La2ScTe (R-3m) by SevenNet-l3i5 (machine-learned potential) => Voigt–Reuss–Hill shear modulus 13.31 GPa, E_VRH 35.48 GPa, C11 46.27 GPa, C12 20.16 GPa, C13 33.28 GPa, C33 70.90 GPa
Zn6SSe2Te3 (Amm2, #38) by PET-MAD-S 1.6+D3(BJ) (machine-learned potential) => Voigt–Reuss–Hill shear modulus 27.09 GPa, E_VRH 70.18 GPa, maximum zone-centre phonon frequency ω_max of the modelled cell 287.3 1/cm, relative energy E_rel (reference: Pmm2 ordering) 0.548 meV atom⁻¹, Hill-averaged Poisson ratio 0.295, polycrystalline longitudinal sound velocity 4.135 km s⁻¹
AlZnRhIr (P4222, #93) by PET-OMAD-S (machine-learned potential) => Voigt–Reuss–Hill shear modulus 100.2 GPa, E_VRH 258.8 GPa, maximum zone-centre phonon frequency ω_max of the modelled cell 363.9 1/cm, relative energy E_rel (reference: F-43m ordering) 3.324 meV atom⁻¹, Hill-averaged Poisson ratio 0.292, polycrystalline longitudinal sound velocity 5.293 km s⁻¹
strontium tungstate (I41/amd, #141), at the lattice parameters of BaWO4 by PBEsol => Voigt–Reuss–Hill shear modulus 16.82 GPa, E_VRH 42.41 GPa, C11 52.74 GPa, C12 5.32 GPa, C13 20.52 GPa
In2PtPdLa2N2 (P21/m, #11) by PET-OMat-S (machine-learned potential) => Voigt–Reuss–Hill shear modulus 21.03 GPa, E_VRH 57.74 GPa, Hill-averaged Poisson ratio 0.373, polycrystalline longitudinal sound velocity 3.461 km s⁻¹, polycrystalline shear wave velocity 1.558 km s⁻¹, θD from the mean sound velocity 192.6 K
Cu4PtSr (P-6m2, #187) by PET-OMat-S (machine-learned potential) => Voigt–Reuss–Hill shear modulus 39.50 GPa, E_VRH 104.4 GPa, C11 133.4 GPa, C12 70.13 GPa, C13 74.45 GPa, C33 187.1 GPa
SnMg6SiNF (F-43m, #216) by HSE06 => Voigt–Reuss–Hill shear modulus 46.11 GPa, E_VRH 113.5 GPa, C11 132.7 GPa, C12 39.16 GPa, C44 45.68 GPa, Hill-averaged Poisson ratio 0.231
In3Ga5C6 (Pm) by PET-MAD-S 1.6 (machine-learned potential) => Voigt–Reuss–Hill shear modulus 55.48 GPa, E_VRH 142.3 GPa, Hill-averaged Poisson ratio 0.283, polycrystalline longitudinal sound velocity 5.412 km s⁻¹, polycrystalline shear wave velocity 2.978 km s⁻¹, θD from the mean sound velocity 405.2 K
Al4CuCo2Ru (I4/mmm, #139) by PET-OMat-S (machine-learned potential) => Voigt–Reuss–Hill shear modulus 88.26 GPa, E_VRH 224.7 GPa, C11 283.2 GPa, C12 82.21 GPa, C13 136.9 GPa, C33 207.8 GPa
Ba2KRbP2 (P-4m2, #115) by PBEsol => Voigt–Reuss–Hill shear modulus 10.99 GPa, E_VRH 28.81 GPa, C11 39.51 GPa, C12 22.74 GPa, C13 14.00 GPa
Pd2PtNi3 (R-3m) by MACE-MPA-0 (machine-learned potential) => Voigt–Reuss–Hill shear modulus 67.03 GPa, E_VRH 179.7 GPa, C11 282.6 GPa, C12 154.8 GPa, C13 125.7 GPa, C33 309.1 GPa
MgPt5Pd2 (I4/mmm) by MACE-MPA-0 (machine-learned potential) => Voigt–Reuss–Hill shear modulus 69.85 GPa, E_VRH 186.4 GPa, C11 241.4 GPa, C12 159.2 GPa, C13 157.4 GPa, C33 257.5 GPa
Mo4W2Ta3 (P-3m1, #164) by MACE-MPA-0 (machine-learned potential) => Voigt–Reuss–Hill shear modulus 112.2 GPa, E_VRH 301.4 GPa, C11 460.3 GPa, C12 237.4 GPa, C13 261.7 GPa, C33 437.6 GPa
SrGeH6 (R-3m) by SOGGA => Voigt–Reuss–Hill shear modulus 22.45 GPa, E_VRH 57.63 GPa, C11 85.31 GPa, C12 21.46 GPa, C13 9.66 GPa
SrGeV2O8 (P-3, #147) by PET-MAD-S 1.6+D3(BJ) (machine-learned potential) => Voigt–Reuss–Hill shear modulus 33.36 GPa, E_VRH 75.88 GPa, C11 68.20 GPa, C12 -10.24 GPa, C13 35.38 GPa, C33 114.2 GPa
BiMoF6 (R-3, #148) by MACE-MPA-0 (machine-learned potential) => Voigt–Reuss–Hill shear modulus 13.96 GPa, E_VRH 30.06 GPa, C11 22.69 GPa, C12 -5.82 GPa, C13 13.77 GPa, C33 55.15 GPa
NbMn2MgO6 (P1, #1) by HSE06 => Voigt–Reuss–Hill shear modulus 65.61 GPa, E_VRH 172.4 GPa, largest local magnetic moment (spin contribution) 4.338 Bohr magnetons, Hill-averaged Poisson ratio 0.314, polycrystalline longitudinal sound velocity 7.033 km s⁻¹, polycrystalline shear wave velocity 3.662 km s⁻¹
NbMn2CuO6 (R3, #146) by r2SCAN => Voigt–Reuss–Hill shear modulus 48.40 GPa, E_VRH 128.2 GPa, largest local magnetic moment (spin contribution) 4.215 Bohr magnetons, Hill-averaged Poisson ratio 0.325, polycrystalline longitudinal sound velocity 5.793 km s⁻¹, polycrystalline shear wave velocity 2.950 km s⁻¹
Ba2In2O5 (C2/m) by MACE-MPA-0 (machine-learned potential) => Voigt–Reuss–Hill shear modulus 34.09 GPa, E_VRH 87.54 GPa, Hill-averaged Poisson ratio 0.284, polycrystalline longitudinal sound velocity 4.367 km s⁻¹, polycrystalline shear wave velocity 2.399 km s⁻¹, θD from the mean sound velocity 302.7 K
AlPt5Ge (P4/mmm, #123) by PET-OMAD-S (machine-learned potential) => Voigt–Reuss–Hill shear modulus 76.99 GPa, E_VRH 206.3 GPa, C11 297.1 GPa, C12 176.9 GPa, C13 175.6 GPa, C33 279.0 GPa
InCsI3 (R-3, #148) by SevenNet-l3i5 (machine-learned potential) => Voigt–Reuss–Hill shear modulus 3.76 GPa, E_VRH 9.90 GPa, C11 14.19 GPa, C12 5.95 GPa, C13 7.47 GPa, C33 10.68 GPa
InAl3P3As (P3m1) by r2SCAN => Voigt–Reuss–Hill shear modulus 43.94 GPa, E_VRH 111.6 GPa, C11 144.5 GPa, C12 55.05 GPa, C13 39.52 GPa
TiMgN2 (I-42d, #122) by MACE-MPA-0 (machine-learned potential) => Voigt–Reuss–Hill shear modulus 58.15 GPa, E_VRH 153.9 GPa, C11 213.5 GPa, C12 106.8 GPa, C13 124.9 GPa, C33 170.7 GPa
AlVBi2O6 (P4/mmm, #123) by SevenNet-0 (machine-learned potential) => Voigt–Reuss–Hill shear modulus 55.88 GPa, E_VRH 151.4 GPa, C11 251.5 GPa, C12 150.1 GPa, C13 118.3 GPa, C33 286.3 GPa